First-principles data

bare β-Si3N4(0001), band of the C-H stretch of CH3 bonded to Si (the higher in wavenumber of 2 such; one mode per cell) at the reacting site after the step SiMe3(NMe2) → SiMe3* + NMe2*, 1.5 nm² cell by rev-vdW-DF2 (remark: not checked against measurements; the product may have lower forms) -> integrated IR absorption intensity per cell, polarised along the surface normal 0.0 km/mol
α-cristobalite SiO₂(101) slab bearing 4.9 single silanols (≡Si-OH) per square nanometer of surface, band of the La-O stretch of OH bonded to La (one mode per cell) at the reacting site before the step La-O-H* + HfCl4 → La-O-HfCl3* + HCl (earlier: LaCp3 binds at O-H and loses Cp as CpH, then H2O replaces the grafted group's Cp with OH, releasing CpH (twice)), 1.6 nm² surface cell by DFT (PBEsol) (remark: not checked against measurements; other bonds also changed, which the equation doesn't show; less sure, as it couples to atoms that were held) -> integrated IR absorption intensity per cell, polarised along the surface normal 140 km/mol
bare (110) surface of GaAs, band of the Ga-N stretch of N bonded to two C and Ga (mixed with the skeletal bend at N bonded to two C and Ga; the higher in wavenumber of 2 such; one mode per cell) at the reacting site after the step SiMe3(NMe2) → SiMe3* + NMe2*, 1.4 nm² surface cell by r²SCAN+rVV10 (remark: not checked against measurements; the product may have lower forms) -> integrated IR absorption intensity per cell, polarised along the surface normal 2.8 km/mol
Ru(0001) with no preadsorbed species, band of the skeletal bend at C bonded to two C and N (mixed with the skeletal bend at CH bonded to two C and Ru; the 2nd highest in wavenumber of 3 such; one mode per cell) at the reacting site after the step aniline → NHPh* + H* (aniline dissociates at a bond to H), 1.0 nm² surface cell by r²SCAN+rVV10 (remark: not checked against measurements; the product may have lower forms) -> integrated IR absorption intensity per cell, polarised along the surface normal 0.0 km/mol
Si(001)-(2×1):H surface, band of the Si-H stretch of SiH2 bonded to two Si (the lower in wavenumber of 2 such; one mode per cell) at the reacting site before the step H* + H* → H2(g) (with one atom from each of two neighbouring top atoms that aren't dimerised (SiH-H and GeH-H); each site atom also has an outer H), 2.4 nm² surface cell by r²SCAN+rVV10 (remark: not checked against measurements) -> integrated IR absorption intensity per cell, polarised along the surface normal 4.3 km/mol
amorphous InGaZnO₄ with a surface OH density of 6.9 nm⁻², band of the Sn-O stretch of O bonded to Ga, In and Sn (mixed with the In-O stretch of O bonded to Ga, In and Sn; Ga-O stretch of O bonded to Ga, In and Sn; one mode per cell) at the reacting site after the step O-SnMe3* + H2O → O-SnMe2(OH)* + CH4 (earlier: SnMe4 binds at O-H and loses Me as CH4), 1.2 nm² surface cell by rev-vdW-DF2 (remark: not checked against measurements; one small patch, and a learned potential made the glass; the product may have lower forms) -> integrated IR absorption intensity per cell, polarised along the surface normal 2.1 km/mol
clean Si0.5Ge0.5(001)-2×1, band of the umbrella of CH3 bonded to Si (one mode per cell) at the reacting site after the step SiH3CH3(g) → SiH2CH3* + H* (at the two atoms of one dimer (bare Si and bare Si)), 2.5 nm² cell by DFT (PBEsol) (remark: not checked against measurements; the product may have lower forms; rough, from few k-points) -> in-plane IR intensity per cell (x + y) 1.9 km/mol
hydroxylated m-HfO₂(1̄11) surface (OH coverage: 2.3 nm⁻² terminal, 2.3 nm⁻² bridging), band of the torsion of OH bonded to Hf (mixed with the Hf-O stretch of OH bonded to Hf; motion of the slab's own bonds; 2 modes per cell) at the reacting site before the step O-H* + MoF6 → O-MoF5* + HF, 1.3 nm² surface cell by DFT (PBEsol) (remark: not checked against measurements; other bonds also changed, which the equation doesn't show; less sure, as it couples to atoms that were held) -> integrated IR absorption intensity per cell, polarised along the surface normal 49 km/mol